At the r²SCAN level, the calcium palladium silicide CaPd2Si2 [I4/mmm, No. 139] shows a formation energy of the most stable exchange antisite pair of 1.29 eV.

According to r²SCAN, CuPt2S4 [P2/m] has a formation energy of the most stable exchange antisite pair of 1.48 eV.

At the r²SCAN level, the ruthenium germanide Ru3Ge [P4/mmm, No. 123] shows a formation energy of the most stable exchange antisite pair of -0.12 eV.

According to r²SCAN, the zirconium tin oxide ZrSnO4 [Cmmm, No. 65] has a formation energy of the most stable exchange antisite pair of 0.22 eV.